## reaction RuO(tmm)* → Ru(tmm)* + O* on Ru(0001), tmm: trimethylenemethane
harmonic transition-state theory on optB88-vdW//rev-vdW-DF2 results
remark: the same calculation in rev-vdW-DF2 missed its lab check on barriers; the saddle has no imaginary mode on a rigid slab
log10 of the forward rate constant in s⁻¹ (200 °C): 8.4
log10 of the forward rate constant in s⁻¹ (300 °C): 9.2
log10 of the forward rate constant in s⁻¹ (400 °C): 9.8
log10 of the backward rate constant in s⁻¹ (300 °C, per site at unit coverages): 7.8

## decomposition of surface-bound SiI2(CH3)2 to surface-bound SiI(CH3)2 and iodine adatom on Cu(111)
harmonic transition-state theory on optB88-vdW//rev-vdW-DF2 results
remark: the same calculation in rev-vdW-DF2 missed its lab check on barriers
log10 of the forward rate constant in s⁻¹ (200 °C): 7.8
log10 of the forward rate constant in s⁻¹ (300 °C): 8.7
log10 of the forward rate constant in s⁻¹ (400 °C): 9.3
log10 of the reaction probability per collision from the gas (300 °C): -1.0

## CF3C(O)O(a) → CF3(a) + CO2(a) on the iridium (211) surface
harmonic transition-state theory on RPBE//rev-vdW-DF2 results
log10 of the forward rate constant in s⁻¹ (200 °C): -10.8
log10 of the forward rate constant in s⁻¹ (300 °C): -6.6
log10 of the forward rate constant in s⁻¹ (400 °C): -3.6
log10 of the backward rate constant in s⁻¹ (300 °C, per site at unit coverages): -7.6

## the reaction CH* → C* + H* on Si-terminated TaSi2(10-12)
harmonic transition-state theory on r²SCAN+rVV10//rev-vdW-DF2 results
remark: the same calculation in rev-vdW-DF2 missed its lab check on barriers; the surface itself rearranges
log10 of the forward rate constant in s⁻¹ (200 °C): -2.3
log10 of the forward rate constant in s⁻¹ (300 °C): 0.4
log10 of the forward rate constant in s⁻¹ (400 °C): 2.4
log10 of the backward rate constant in s⁻¹ (300 °C, per site at unit coverages): 7.0

## transfer of one H atom from adsorbed cyclo[C(CHCH3)CCHCHCH] to the surface, giving cyclo[C(CCH3)CCHCHCH]*, on the silicon-terminated (111) facet of NiSi2
harmonic transition-state theory on r²SCAN+rVV10//rev-vdW-DF2 results
remark: the same calculation in rev-vdW-DF2 missed its lab check on barriers
log10 of the forward rate constant in s⁻¹ (200 °C): 0.8
log10 of the forward rate constant in s⁻¹ (300 °C): 3.0
log10 of the forward rate constant in s⁻¹ (400 °C): 4.6
log10 of the backward rate constant in s⁻¹ (300 °C, per site at unit coverages): 5.2

## reaction Al(N(CH3)2)3* → Al(N(CH3)2)2* + N(CH3)2* on Al-terminated γ-TiAl(110)
harmonic transition-state theory on RPBE//rev-vdW-DF2 results
log10 of the forward rate constant in s⁻¹ (200 °C): 5.9
log10 of the forward rate constant in s⁻¹ (300 °C): 7.1
log10 of the forward rate constant in s⁻¹ (400 °C): 7.9
log10 of the backward rate constant in s⁻¹ (300 °C, per site at unit coverages): 3.0
log10 of the reaction probability per collision from the gas (300 °C): -4.2

## surface reaction N2H4(ad) → NH2NH(ad) + H(ad) on ethylbenzene-modified Mo(110) (1.1 molecules nm⁻²), 1.75 nm² cell, PhEt: ethylbenzene
harmonic transition-state theory on rev-vdW-DF2 results
remark: this method missed its lab check on clean surfaces' barriers
log10 of the forward rate constant in s⁻¹ (200 °C): 9.1
log10 of the forward rate constant in s⁻¹ (300 °C): 9.8
log10 of the forward rate constant in s⁻¹ (400 °C): 10.2
log10 of the backward rate constant in s⁻¹ (300 °C, per site at unit coverages): -2.3

## reaction CNH2* → NH2* + C* on Si-terminated ZrSi2(021) (axes c < a < b)
harmonic transition-state theory on optB88-vdW//rev-vdW-DF2 results
remark: the same calculation in rev-vdW-DF2 missed its lab check on barriers
log10 of the forward rate constant in s⁻¹ (200 °C): 7.9
log10 of the forward rate constant in s⁻¹ (300 °C): 8.9
log10 of the forward rate constant in s⁻¹ (400 °C): 9.5
log10 of the backward rate constant in s⁻¹ (300 °C, per site at unit coverages): -6.2

## reaction Ta((CH3)3CN)(N(CH3)2)3* → Ta((CH3)3CN)(CH3NCH2)(N(CH3)2)2* + H* on Al-terminated Al3Ta(110) precovered with 15.1 H per nm², supercell area of 1.86 nm²
harmonic transition-state theory on RPBE//rev-vdW-DF2 results
remark: may be too fast, as any rise to the separated fragments isn't counted; the reactant is unbound in this method, so this means little
log10 of the forward rate constant in s⁻¹ (200 °C): -3.6
log10 of the forward rate constant in s⁻¹ (300 °C): -0.8
log10 of the forward rate constant in s⁻¹ (400 °C): 1.3

## formation of Co(TMEDA)Cl* and Al(CH3)2Cl* from Co(TMEDA)Cl2* and Al(CH3)2* over Al/Co-terminated CoAl(110), tmeda: tetramethylethylenediamine
harmonic transition-state theory on RPBE//rev-vdW-DF2 results
remark: may include the slab's own magnetism; only an estimate, as no saddle converged
log10 of the forward rate constant in s⁻¹ (200 °C, per site at unit coverages): 5.2
log10 of the forward rate constant in s⁻¹ (300 °C, per site at unit coverages): 6.1
log10 of the forward rate constant in s⁻¹ (400 °C, per site at unit coverages): 6.8

## decomposition of surface-bound RhF6 to surface-bound RhF5 and fluorine adatom on Rh(111)
harmonic transition-state theory on rev-vdW-DF2 results
remark: this method missed its lab check on barriers
log10 of the forward rate constant in s⁻¹ (200 °C): 9.7
log10 of the forward rate constant in s⁻¹ (300 °C): 10.2
log10 of the forward rate constant in s⁻¹ (400 °C): 10.6
log10 of the backward rate constant in s⁻¹ (300 °C, per site at unit coverages): -0.4
log10 of the reaction probability per collision from the gas (300 °C): 0.0

## the reaction SiIN(C(CH3)(NCH3))(CH3)* → Me-amd* + SiI* on Si-terminated MnP-type RhSi(011) (axes b < a < c), Me-amd: N,N'-dimethylacetamidinate
harmonic transition-state theory on r²SCAN+rVV10//rev-vdW-DF2 results
remark: the same calculation in rev-vdW-DF2 missed its lab check on barriers
log10 of the forward rate constant in s⁻¹ (200 °C): 5.3
log10 of the forward rate constant in s⁻¹ (300 °C): 6.7
log10 of the forward rate constant in s⁻¹ (400 °C): 7.6

## H loss from adsorbed MoO(NH2)Cl2 to give MoO(NH)Cl2* and H* on β-Mo2N(001) with Mo/N termination
harmonic transition-state theory on rev-vdW-DF2 results
remark: this method missed its lab check on barriers
log10 of the forward rate constant in s⁻¹ (200 °C): 0.5
log10 of the forward rate constant in s⁻¹ (300 °C): 2.7
log10 of the forward rate constant in s⁻¹ (400 °C): 4.3
log10 of the backward rate constant in s⁻¹ (300 °C, per site at unit coverages): 1.9

## ligand dissociation step CpAl(N(CH3)2) → Al(N(CH3)2) + Cp on Al3Sc(111) (Al/Sc-terminated, all species adsorbed)
harmonic transition-state theory on optB88-vdW//rev-vdW-DF2 results
remark: the same calculation in rev-vdW-DF2 missed its lab check on barriers
log10 of the forward rate constant in s⁻¹ (200 °C): 7.8
log10 of the forward rate constant in s⁻¹ (300 °C): 8.7
log10 of the forward rate constant in s⁻¹ (400 °C): 9.3
log10 of the backward rate constant in s⁻¹ (300 °C, per site at unit coverages): 4.8

## reaction CoO(tmeda)* → Co(tmeda)* + O* on Co(0001), tmeda: tetramethylethylenediamine
harmonic transition-state theory on r²SCAN+rVV10//rev-vdW-DF2 results
remark: the same calculation in rev-vdW-DF2 missed its lab check on barriers
log10 of the forward rate constant in s⁻¹ (200 °C): 10.8
log10 of the forward rate constant in s⁻¹ (300 °C): 11.1
log10 of the forward rate constant in s⁻¹ (400 °C): 11.3
log10 of the backward rate constant in s⁻¹ (300 °C, per site at unit coverages): 12.8

## loss of hydrogen to the surface, cyclo[CCH2CH2CHCHCH2CH2CH]* → cyclo[CCH2CH2CHCHCHCH2CH]* + H*, on Al-terminated θ-CuAl2(001)
harmonic transition-state theory on rev-vdW-DF2 results
remark: this method missed its lab check on barriers
log10 of the forward rate constant in s⁻¹ (200 °C): 1.9
log10 of the forward rate constant in s⁻¹ (300 °C): 3.8
log10 of the forward rate constant in s⁻¹ (400 °C): 5.1
log10 of the backward rate constant in s⁻¹ (300 °C, per site at unit coverages): 5.6

## the reaction Ni(CH2CHCH2)* → Ni(CH2CHCH)* + H* on Al/Ni-terminated NiAl(110) precovered with 6.4 Al(CH3) per nm², 0.94 nm² cell
harmonic transition-state theory on r²SCAN+rVV10//rev-vdW-DF2 results
remark: the same calculation in rev-vdW-DF2 missed its lab check on clean surfaces' barriers; the layer rearranges into a higher form than its reference, and a lower one may exist
log10 of the forward rate constant in s⁻¹ (200 °C): 2.1
log10 of the forward rate constant in s⁻¹ (300 °C): 3.9
log10 of the forward rate constant in s⁻¹ (400 °C): 5.3

## dissociation of adsorbed CH3C(CH)N into CH3CCH* and N* on Si-terminated Mo3Si(110)
harmonic transition-state theory on optB88-vdW//rev-vdW-DF2 results
remark: the same calculation in rev-vdW-DF2 missed its lab check on barriers
log10 of the forward rate constant in s⁻¹ (200 °C): -0.5
log10 of the forward rate constant in s⁻¹ (300 °C): 1.9
log10 of the forward rate constant in s⁻¹ (400 °C): 3.6
log10 of the backward rate constant in s⁻¹ (300 °C, per site at unit coverages): 7.5

## dissociation of adsorbed Ru(C2H5)Cl3 into Ru(C2H4)Cl3* and H* on Al-terminated RuAl(100)
harmonic transition-state theory on r²SCAN+rVV10//rev-vdW-DF2 results
remark: the same calculation in rev-vdW-DF2 missed its lab check on barriers
log10 of the forward rate constant in s⁻¹ (200 °C): -2.7
log10 of the forward rate constant in s⁻¹ (300 °C): 0.0
log10 of the forward rate constant in s⁻¹ (400 °C): 1.9

## breakdown of SiFN(CH3)2 already adsorbed on Ni/Si-terminated NiSi(111) into N(CH3)2* and SiF*
harmonic transition-state theory on rev-vdW-DF2 results
remark: this method missed its lab check on barriers; the surface itself rearranges
log10 of the forward rate constant in s⁻¹ (200 °C): 7.3
log10 of the forward rate constant in s⁻¹ (300 °C): 8.4
log10 of the forward rate constant in s⁻¹ (400 °C): 9.1

## dissociation of adsorbed OSiO into SiO* and O* on Si-terminated CoSi2(111)
harmonic transition-state theory on optB88-vdW//rev-vdW-DF2 results
remark: the same calculation in rev-vdW-DF2 missed its lab check on barriers
log10 of the forward rate constant in s⁻¹ (200 °C): -0.7
log10 of the forward rate constant in s⁻¹ (300 °C): 1.8
log10 of the forward rate constant in s⁻¹ (400 °C): 3.6
log10 of the backward rate constant in s⁻¹ (300 °C, per site at unit coverages): 11.3

## reaction acac* → CH3C(O)CC(CH3)O* + H* on Ru/Si-terminated CsCl-type RuSi(110), acac: acetylacetonate
harmonic transition-state theory on RPBE//rev-vdW-DF2 results
log10 of the forward rate constant in s⁻¹ (200 °C): 10.2
log10 of the forward rate constant in s⁻¹ (300 °C): 10.8
log10 of the forward rate constant in s⁻¹ (400 °C): 11.2
log10 of the backward rate constant in s⁻¹ (300 °C, per site at unit coverages): 7.0

## the reaction SiH3Cl* → SiH2Cl* + H* on Si-terminated C54-TiSi2(111) precovered with 10.3 Cl per nm², 1.36 nm² cell
harmonic transition-state theory on r²SCAN+rVV10//rev-vdW-DF2 results
remark: the same calculation in rev-vdW-DF2 missed its lab check on clean surfaces' barriers; the surface itself rearranges; the layer rearranges into a lower form than its reference; the layer has a lower arrangement that the search missed; counts from the reactant's rearranged layer; the top may be too high, as its layer is in a higher form than the reactant's; may include a further rebuilding of the surface
log10 of the forward rate constant in s⁻¹ (200 °C): -3.7
log10 of the forward rate constant in s⁻¹ (300 °C): -1.2
log10 of the forward rate constant in s⁻¹ (400 °C): 0.7

## Ta(CH3)2Cl* → Ta(CH3)2* + Cl* on the N-terminated ε-TaN(10-11) surface
harmonic transition-state theory on rev-vdW-DF2 results
remark: this method missed its lab check on barriers
log10 of the forward rate constant in s⁻¹ (200 °C): 10.5
log10 of the forward rate constant in s⁻¹ (300 °C): 11.0
log10 of the forward rate constant in s⁻¹ (400 °C): 11.3
log10 of the backward rate constant in s⁻¹ (300 °C, per site at unit coverages): 6.7

## decomposition of surface-bound CH2CH to surface-bound CH2C and hydrogen adatom on W(110)
harmonic transition-state theory on optB88-vdW//rev-vdW-DF2 results
remark: the same calculation in rev-vdW-DF2 missed its lab check on barriers
log10 of the forward rate constant in s⁻¹ (200 °C): 7.1
log10 of the forward rate constant in s⁻¹ (300 °C): 8.3
log10 of the forward rate constant in s⁻¹ (400 °C): 9.1
log10 of the backward rate constant in s⁻¹ (300 °C, per site at unit coverages): 5.8

## Al–Me-amd bond scission in Al(Me-amd)(C2H5)2* to Al(C2H5)2* + Me-amd* on the Al/Ir-terminated IrAl(110) slab, Me-amd: N,N'-dimethylacetamidinate
harmonic transition-state theory on optB88-vdW//rev-vdW-DF2 results
remark: the same calculation in rev-vdW-DF2 missed its lab check on barriers
log10 of the forward rate constant in s⁻¹ (200 °C): 11.7
log10 of the forward rate constant in s⁻¹ (300 °C): 12.1
log10 of the forward rate constant in s⁻¹ (400 °C): 12.3
log10 of the backward rate constant in s⁻¹ (300 °C, per site at unit coverages): 12.2
log10 of the reaction probability per collision from the gas (300 °C): 0.0

## dissociation of cyclo[C(CH3)(SiH2)CHCHCHCH]* into cyclo[C(CH3)(SiH)CHCHCHCH]* and H* on the Si-terminated PtSi(011) surface (axes b < a < c)
harmonic transition-state theory on r²SCAN+rVV10//rev-vdW-DF2 results
remark: the same calculation in rev-vdW-DF2 missed its lab check on barriers; the saddle has no imaginary mode on a rigid slab
log10 of the forward rate constant in s⁻¹ (200 °C): 5.8
log10 of the forward rate constant in s⁻¹ (300 °C): 7.0
log10 of the forward rate constant in s⁻¹ (400 °C): 7.8
log10 of the backward rate constant in s⁻¹ (300 °C, per site at unit coverages): 4.5

## bond-breaking step that turns adsorbed CH3Cl into adsorbed CH3 plus chlorine adatom on Al/Rh-terminated RhAl(110)
harmonic transition-state theory on rev-vdW-DF2 results
remark: this method missed its lab check on barriers
log10 of the forward rate constant in s⁻¹ (200 °C): 6.1
log10 of the forward rate constant in s⁻¹ (300 °C): 7.4
log10 of the forward rate constant in s⁻¹ (400 °C): 8.4
log10 of the backward rate constant in s⁻¹ (300 °C, per site at unit coverages): -2.1
log10 of the reaction probability per collision from the gas (300 °C): -3.9

## CH3NH(a) → CH3(a) + NH(a) on the nickel (111) surface
harmonic transition-state theory on r²SCAN+rVV10//rev-vdW-DF2 results
remark: the same calculation in rev-vdW-DF2 missed its lab check on barriers
log10 of the forward rate constant in s⁻¹ (200 °C): 0.4
log10 of the forward rate constant in s⁻¹ (300 °C): 2.6
log10 of the forward rate constant in s⁻¹ (400 °C): 4.2
log10 of the backward rate constant in s⁻¹ (300 °C, per site at unit coverages): -2.7

## formation of C2* and H* from CHC* on the Co/Si-terminated CoSi(100) slab at an initial coverage of 13.7 Si* per nm², supercell area of 1.17 nm²
harmonic transition-state theory on optB88-vdW//rev-vdW-DF2 results
remark: the same calculation in rev-vdW-DF2 missed its lab check on clean surfaces' barriers
log10 of the forward rate constant in s⁻¹ (200 °C): -5.8
log10 of the forward rate constant in s⁻¹ (300 °C): -2.5
log10 of the forward rate constant in s⁻¹ (400 °C): -0.1

## CH3N* dissociation to CH2N* and H* on Mo/Si-terminated t-MoSi2(110)
harmonic transition-state theory on RPBE//rev-vdW-DF2 results
log10 of the forward rate constant in s⁻¹ (200 °C): 4.0
log10 of the forward rate constant in s⁻¹ (300 °C): 5.4
log10 of the forward rate constant in s⁻¹ (400 °C): 6.4
log10 of the backward rate constant in s⁻¹ (300 °C, per site at unit coverages): 9.2

## CH3N_ad → CH3_ad + N_ad on δ-Ni2Si (100) (Ni-terminated, axes b < a < c)
harmonic transition-state theory on RPBE//rev-vdW-DF2 results
log10 of the forward rate constant in s⁻¹ (200 °C): -2.9
log10 of the forward rate constant in s⁻¹ (300 °C): -0.1
log10 of the forward rate constant in s⁻¹ (400 °C): 1.9
log10 of the backward rate constant in s⁻¹ (300 °C, per site at unit coverages): 4.1